Calculations on sulfur on the oxygen site (S_O) in AcOH in R-3m (1 in every 8 substituted) with DFT (r2SCAN) yield an a-axis lattice constant of 4.306 Å, a lattice parameter c of 20.83 Å, a ⟨d_NN⟩ (dopant site, 4-fold coordination) of 2.762 Å and a volume change per atom of 4.855 %.

With r2SCAN+D3(BJ), we obtain for Ge substituting for Ta in Ba4Ta2O9 in P63/m (1 in 4) (remark: doubtful: it includes the strain energy of another functional's geometry) an energy of substitution of 7.16 eV.

Calculations on Zn substituting for Co in MnCo2Sn in Fm-3m (1 in 16) with PBEsol+DMFT yield a largest persistent d-electron local moment in the paramagnet of 3.571 μB and a largest equal-time local magnetic moment of any d shell of 3.717 μB.

Calculations on a (101) slab of Nb5Al3 (around 11 angstroms thick, outermost niobium swapped out for tantalum) with DFT (LDA) yield a near-Fermi-level density of states (DOS, window half-width ≈ 0.2 eV) of 0.900 states/eV per atom.

Calculations on LaIrIn2 in Cmcm with r2SCAN+SOC yield a near-Fermi-level density of states (DOS, window half-width ≈ 0.2 eV) of 0.498 states/eV per atom.

With hybrid DFT (HSE06), we obtain for a neutral mercury vacancy defect (Vac_Hg) (site 2 of 2) in CdHg2Zn3Te6 in Cm (calculated in a cell of 36 atoms) a calculated largest energy gap near the Fermi level of 1.190 eV and a calculated electronic gap between occupied and empty levels of 0.000 eV.

Calculations on a neutral oxygen vacancy defect (Vac_O) (site 1 of 2) in Mg5NiO6 in C2/m (calculated in a cell of 36 atoms) with PBEsol+U yield a net μ_spin per cell of 6 μB and a largest atomic spin magnetic moment of 1.694 μB.

With DFT-PBEsol, we obtain for sulfur on the oxygen site (S_O) (site 7 of 9) in La4LuScO9 in Cm (1 in every 18 substituted) an a-axis lattice constant of 19.03 Å, a b-axis lattice constant of 4.007 Å, a lattice parameter c of 6.288 Å, a ⟨d_NN⟩ (dopant site, 3-fold coordination) of 2.509 Å and a volume change per atom of 1.938 %.

Calculations on a (100) slab of YZnGa3 (around 8 angstroms thick, outermost gallium swapped out for indium) with DFT-PBEsol yield a ⟨d_NN⟩ of 2.635 Å, a thickness t measured between outermost atomic centres of 7.271 Å and a shortest interatomic distance between a substituted site and the remainder of the film of 2.528 Å.

Calculations on Pt3CuAl2(110) in P4/mmm (film thickness 6.0 Å) with DFT-PBEsol yield a WF of 4.96 eV.

With DD-r2SCANH, we obtain for KNa2ScBr6 in R3 a calculated largest energy gap near the Fermi level of 6.689 eV and a calculated electronic gap between occupied and empty levels of 6.689 eV.

Calculations on Hg2Zn4SSe5 in Cm with DFT-PBEsol yield an average volume per atom of 23.9 Å^3/atom.

Calculations on Se substituting for Cl in a sheet of InAlCl6 (1 in 24) with BLYP (remark: doubtful) yield an ionization potential (IP) of 6.97 eV.

With DFT (LDA), we obtain for La3CuO6 in P2/m an orientationally averaged effective hole mass (harmonic average) of 2.579 m_0.

Calculations on a neutral Na vacancy in Na6OTe2 in P-3m1 (27-atom cell) with AM05 (remark: doubtful: the moment doesn't fit the electron count, so bands are partly filled on this k-mesh) yield a calculated largest energy gap near the Fermi level of 1.573 eV and a calculated electronic gap between occupied and empty levels of 0.000 eV.

Calculations on Au8Al in I4/mmm with DFT-PBEsol yield a near-Fermi-level density of states (DOS, window half-width ≈ 0.2 eV) of 0.315 states/eV per atom.